Calculated properties

Q: What does SevenNet-l3i5 (machine-learned potential) give for a (001)-oriented surface of Nb₆Mo₅Mn (space group #71) (13.4 Å thick film)?
A: The surface energy is 2.2 J/m^2.